Calculated properties

Cu2WO4 (P-1); r2SCAN+U+rVV10; incompressibility: 74 GPa
hexagonal ZrO (P-62m), (10-11) surface; r2SCAN meta-GGA; work function: 3.14 eV
B20Hg4Sc11 (P-3m1, #164); r2SCAN meta-GGA; theoretical electronic band gap: 0.00 eV
Co5Ga4Ge (C2/m, #12); r2SCAN meta-GGA; incompressibility: 186 GPa
F2HKO6Te2 (P1, #1); r2SCAN+rVV10; incompressibility: 27 GPa
Co2FeTi (P4/mmm, #123); r2SCAN meta-GGA; incompressibility: 181 GPa
Be4Cu2IrPt (001) surface (I4/mmm, #139); r2SCAN meta-GGA; surface energy per unit area: 2.10 J m-2
thorium oxide telluride (P4/nmm, #129); HSE06 hybrid DFT; magnetic moment per atom: 0.00 μB/atom